According to r2SCAN, Nb3Se (space group Pm-3n) has a density of states N(E) averaged over approximately EF ± 0.4 eV of 0.525 states/eV per atom.

At the r2SCAN level, the (10-10) surface of Sc3CuZn3Si2 (space group P-62m) (11.1 Å film) shows a density of states N(E) averaged over approximately EF ± 0.2 eV of 0.486 states/eV per atom.

At the HSE06 level, a neutral Ti vacancy (site 6 of 7) in WTi7Si5Ge3 (space group Pm) (32-atom cell, from the pure elements) (remark: doubtful: it includes the strain energy of another functional's geometry) shows a formation energy E_f of 2.36 eV.

According to PBEsol, ordered In2BiSe0.5S3.5 (space group Cm) has a density of states N(E) averaged over approximately EF ± 0.4 eV of 0.261 states/eV per atom.

At the HSE06 level, neutral v(H) in AsF6H2LiO (space group Imma) (44 atoms/cell) (remark: doubtful) shows a computed largest gap near EF of 4.243 eV.

According to HSE06, a slab model of the (100) surface of Al2CaZn2 (~8 Å thick) (remark: doubtful) has a density of states N(E) averaged over approximately EF ± 0.2 eV of 0.370 states/eV per atom.

At the PBEsol level, the ordered In0.75Al0.25Sb (11-20) surface (space group P3m1) (4.5 Å slab) shows a conduction band minimum below the vacuum level of 3.72 eV.

At the HSE06 level, a neutral Te vacancy in BaIn2Te4 (space group I422) (28-atom cell) shows a computed largest gap near EF of 1.429 eV and a computed energy separation between the highest filled and lowest empty states of 1.429 eV.

At the PBEsol level, S(Cl) (site 2 of 2) in rubidium chloride (space group R3m) (with 7.14% sulfur) shows a total magnetization of the cell of 1 Bohr magnetons.

At the r2SCAN level, Re(Al) in AlCTi3 (space group R-3m) (on 1 of 7 sublattice sites) shows a substitution energy of 0.87 eV.

At the r2SCAN+rVV10 level, neutral v(Ga) in CoGa2Ru (space group Fm-3m) (32-atom supercell, referenced to the pure elements) (remark: doubtful) shows a formation energy E_f of 3.07 eV.

At the HISS level, a slab model of the (010) surface of Ag3Mg2O6Pt (t_film ≈ 14 Å, surface ∥ parent {11-20}_hex) shows a computed bandgap of 0.00 eV.

According to r2SCAN, the Au4NiZn3 (110) surface (space group P4/mmm) (11.1 Å slab) has a mean nearest-neighbour (NN) spacing of 2.652 angstrom, a geometric slab thickness excluding atomic radii of 9.186 angstrom and a shortest interatomic distance of 2.562 angstrom.

According to PBEsol, AsCsO8PTa (space group Cm) has a ⟨ε∞⟩ of 3.110 and a n_avg (long-wavelength limit, mean over directions) of 1.764.

According to HSE06, Cu3Ta2Ti2 (space group P3m1) has a computed bandgap of 0.00 eV.

According to HSE06, Co(Ir) in IrLaO4 (space group P21/c) (on 1 of 4 sublattice sites) has a total magnetization of the cell of 2 Bohr magnetons and a maximum local spin moment of 1.849 Bohr magnetons.

At the r2SCAN level, the (100) surface of CaO2 (space group Pna21) (14.0 Å film) shows a computed direct band gap of 3.188 eV.

According to r2SCAN, P(O) (next to 1 Ga and 2 Ge) in α-Ga4GeO8 (on 1 of 24 sublattice sites) has a total magnetization of the cell of 1 Bohr magnetons and a maximum local spin moment of 0.442 Bohr magnetons.

According to PBEsol, Pt substituting for Pd in RhPd3As8 (space group R-3) (1 in 6) has a density of states N(E) averaged over approximately EF ± 0.4 eV of 0.311 states/eV per atom.

At the r2SCAN level, the ordered FeGa0.2Al0.8 (110) surface (space group P4/mmm) (8.1 Å slab) shows a magnetic moment per atom of 1.10 Bohr magnetons per atom.

At the LDA level, the As2HfNi2 (11-20) surface (space group P-3m1) (3.9 Å slab) shows an E_vac − EF of 4.93 eV.

At the vdW-DF3-opt1 level, LaCuO3 (space group Pbcm) shows a computed direct band gap of 1.099 eV.

According to HSE12s, the BiKSSe (11-20) surface (space group R3m) (6.2 Å slab) has a computed bandgap of 1.74 eV.

According to HLE17, the (100) surface of In2TeS4 (space group I4/m) (10.9 Å film) has a conduction band minimum below the vacuum level of 5.71 eV.

At the r2SCAN+D3(BJ)-ATM level, CaMgCu (space group P-62m) shows a V/N of 22.2 Å3/atom.

At the r2SCAN level, AgAuGa2Mg2Zr (space group P2/m) shows a density of states N(E) averaged over approximately EF ± 0.4 eV of 0.405 states/eV per atom and a ΔH_mix relative to Mg2ZrAu2Ga2 (R-3m) and Mg2ZrAg2Ga2 (R-3m) of 2.739 meV per atom.

At the PBEsol level, K substituting for Sr in Sr2CoTaO6 (space group Fm-3m) (1 in 8) shows a total magnetization of the cell of 1 Bohr magnetons and a maximum local spin moment of 0.193 Bohr magnetons.

At the PBEsol level, Ta(V) in MgO4V2 (space group I41/amd) (on 1 of 8 sublattice sites) shows a density of states N(E) averaged over approximately EF ± 0.4 eV of 0.482 states/eV per atom, a spin polarization near the Fermi level of 4.85 %, a total magnetization of the cell of 1.601 Bohr magnetons and a maximum local spin moment of 1.815 Bohr magnetons.

According to r2SCAN, Ca(Mo) in A15 trimolybdenum silicide (on 1 of 24 sublattice sites) has a cell length a of 4.907 angstrom, an avg. dopant–NN distance (14 neighbors) of 2.888 angstrom and a ΔV_atom/V_atom of 1.376 %.

At the SevenNet-l3i5 (machine-learned potential) level, S substituting for P (7-fold site) in Sc2Ru12P7 (space group P-6) (1 in 14) shows a substitution energy of 1.03 eV.

At the HSE06 level, Al3Ca2MgZn4 (space group P-4m2) shows a density of states N(E) averaged over approximately EF ± 0.4 eV of 0.360 states/eV per atom.

At the r2SCAN-L level, HgPbSr (space group P63mc) (remark: doubtful) shows a density of states N(E) averaged over approximately EF ± 0.2 eV of 0.249 states/eV per atom.